| Crystal | Space group | System | Theory | Result |
|---|---|---|---|---|
| In$_{2}$N$_{5}$Sc$_{2}$Y | No. 44 | +1.6% biaxial strain in the (001) plane | PBEsol | energy relative to the unstrained cell 7.615 meV/atom; mean in-plane stress, positive in tension 6.051 GPa |
| cubic perovskite CsCdF3 | Pm-3m | -1.6% biaxial strain in the (001) plane | PBE | energy relative to the unstrained cell 4.045 meV/atom; mean in-plane stress, positive in tension -1.823 GPa |
| stishovite (silica) | No. 136 | +3% uniaxial strain along [110] | PBEsol | energy relative to the unstrained cell 10.90 meV/atom; uniaxial stress, positive in tension 14.72 GPa |
| L12 NiPt$_{3}$ | No. 221 | +1% biaxial strain in the (001) plane | MEAM (force field) | energy relative to the unstrained cell 2.364 meV/atom; mean in-plane stress, positive in tension 2.634 GPa |